Computed values

lutetium dicarbide (LuC2) (space group C2/m)
functional: DFT-PBEsol
bulk modulus: 128 GPa

PtPdGeSi (space group P4mm)
functional: DFT-r2SCAN
bulk modulus: 159 GPa

LaTeO (space group Cmce)
functional: MACE-MPA-0 (machine-learned potential)
bulk modulus: 63 GPa

Co4PtNi (space group P-6m2)
functional: DFT-PBEsol
bulk modulus: 241 GPa

LiSr2AuO4 (space group P4/mmm)
functional: vdW-DF2
bulk modulus: 84 GPa

V3Re5 (space group P4/mmm)
functional: PET-OMat-S (machine-learned potential)
bulk modulus: 285 GPa

Mo2RhAl (space group P4/mmm)
functional: DFT-HSE06
bulk modulus: 241 GPa

LaFe2C2 (space group I4/mmm)
functional: DFT-r2SCAN
bulk modulus: 164 GPa